With r2SCAN, we obtain for the recoil ejection of H from the surface of Si(100)-(2×1), with one H on each dimer atom, then modified (added HF: 0.8 per nm²) (kick along the outward normal to the H atom, which has 1 H-Si bond to the surface and lies 0.01 Å below the highest atom, 1.18 nm² cell at 0 K) a length of its H-Si bond to the surface (before the kick) of 1.49 Å and a Bader charge of the kicked H (before the kick) of -0.61 e.